Simulation summary

Q: What does PBEsol ΔSCF on r²SCAN+rVV10 geometries give for a surface Ru atom (bonded to 2 H and 9 Ru; level with the adsorbate-free surface's top heavy atom) beside the adsorbed product of the step SiH2Cl* → SiH2* + Cl* (earlier: SiH2Cl2 dissociates at its bond to Cl) on adsorbate-free Ru (0001) facet (0.99 nm⁻² coverage) (remark: its lab check passed, but had no case like this; two H had left the Si atom beforehand, which the equation doesn't show; the product may have lower forms)?
A: The Ru 3d5/2 core-level binding energy (CLBE, Fermi-level reference, aligned to one measured peak) is 279.76 eV and the ΔE<sub>B</sub>(Ru 3d5/2) relative to the substrate line is -0.24 eV.